We ran a mean-field microkinetic model on optB88-vdW//rev-vdW-DF2 (worse than guessing on published processes) on thermal ALD of TiSi2 on Si-terminated C49-TiSi2(021) (axes a < c < b) from Ti(N(CH3)2)2Cl2, then Si2Cl6, then H2 (doses: 10 Pa for 2 s then 100 Pa for 10 s then 100 Pa for 10 s, with 5 s purges) (remark: this model missed its lab check; growth from the precursor alone may be false; the model has no sink for the precursor's carbon, so any that stays limits growth; no growth of TiSi2, with solid TiN favoured; that may be false, as this functional puts deposition too far uphill) and found that its net areal density of Si atoms added per cycle at 100 °C is 0.00 atoms/nm², its net areal density of Ti atoms added per cycle at 100 °C is 0.00 atoms/nm², its net areal density of Si atoms added per cycle at 200 °C is 0.011 atoms/nm² and its net areal density of Ti atoms added per cycle at 200 °C is 0.011 atoms/nm².
When thermal ALD of Ti5Si3 on Si/Ti-terminated Ti5Si3(0001) from Ti(N(CH3)2)2Cl2, then Si2Cl6, then H2 (doses: 10 Pa for 2 s then 100 Pa for 10 s then 100 Pa for 10 s, with 5 s purges) is calculated with a mean-field microkinetic model on optB88-vdW//rev-vdW-DF2 (worse than guessing on published processes) (remark: this model missed its lab check; growth from the precursor alone may be false; the model has no sink for the precursor's carbon, so any that stays limits growth; some by-products' volatility is assumed; no growth of Ti5Si3, with solid TiC favoured; that may be false, as this functional puts deposition too far uphill), the net areal density of Si atoms added per cycle at 100 °C is 0.00 atoms/nm² and the net areal density of Ti atoms added per cycle at 100 °C is 0.00 atoms/nm².
We ran a mean-field microkinetic model on rev-vdW-DF2 (worse than guessing on published processes) on thermal ALD of ZrSi2 on Si-terminated ZrSi2(021) (axes c < a < b) from ZrCp2Cl2, then SiH3Cl (doses: 10 Pa for 2 s then 100 Pa for 10 s, with 5 s purges) (remark: this model missed its lab check; the model has no sink for the precursor's carbon, so any that stays limits growth; no growth of ZrSi2, with solid SiC favoured; that may be false, as this functional puts deposition too far uphill) and found that its net areal density of Si atoms added per cycle at 400 °C is 0.00 atoms/nm² and its net areal density of Zr atoms added per cycle at 400 °C is 0.00 atoms/nm².